Task: estimate the band alignment (HSE06, as a correction to r2SCAN) result for a SrTa2O6(010) slab in Pbcn (against: SiC) (remark: about 0.6 eV more on a face of like energy).
Answer: barrier for electrons from cubic SiC by HSE06 1.82 eV